DFT results

- amorphous SiCN:H dielectric whose H atomic fraction is 39% (represented by Si36N22C28H54), reaction Si-H + HCl → Si-Cl + H2 of one molecule with one Si-H bond, single site chosen for low TS energy, bond length: 1.49 Å, attacked Si coordination: 1 H + 1 N + 2 C, leaving H coordination: 1 Si: PBE0-D3(BJ) on r2SCAN+rVV10 geometries (remark: the glass is a bond-switching model) calculated gamma-point energy gap of the simulation cell before exposure to the molecule 5.49 eV, calculated zone-centre energy gap of the cell before the neighbouring molecule reacts 5.54 eV, calculated E_LUMO − E_HOMO at Γ for the TS cell 4.56 eV, calculated cell bandgap at the Γ point after the reaction 5.57 eV